Computed values

Task: estimate the MACE-MPA-0+D3(BJ) (machine-learned potential) result for Hg<sub>4</sub>Cd<sub>2</sub>Se<sub>5</sub>S (space group Cm).
Answer: atomic volume 28.8 Å³/atom